Computed values

Formula, Space group, Method, Result
GaAlAg2Sc2, "Amm2, no. 38", PBEsol, density of states N(E) averaged over approximately EF ± 0.4 eV 0.661 states/eV per atom; highest Γ-point phonon frequency of the simulation cell 311.2 cm-1
La4Ga2Sn3Ge3, C2, r²SCAN, density of states N(E) averaged over approximately EF ± 0.4 eV 0.446 states/eV per atom